Simulation summary

We ran DFT-r2SCAN on B4HfOs3 (#176) and found that its D_calc is 15.33 g/cm³, its cohesive energy is 7.34 eV atom⁻¹ and its DOS at the Fermi level is 0.272 per eV per atom.

We ran r2SCAN+rVV10 on a (10-10)-oriented surface of BaGaSi (#187) and found that its γ_surf is 0.96 J m-2.

We ran DFT-r2SCAN on Bi2CuLa (#63) and found that its D_calc is 8.80 g/cm³, its energy relative to the most stable decomposition products is 219 meV/atom, its cohesive energy is 3.53 eV atom⁻¹ and its DOS at the Fermi level is 0.51 per eV per atom.

When C incorporated into GaN is calculated with HSE06 momentum matrix elements and transition energies, the radiative electron capture coefficient is 0.627 10⁻¹³ cm³/s.